Sb8O11 (space group P3m1); r2SCAN+rVV10; magnetic moment: 0.00 μB/atom
GeSi5C6 (space group P-4m2); r2SCAN+rVV10; magnetic moment: 0.00 μB/atom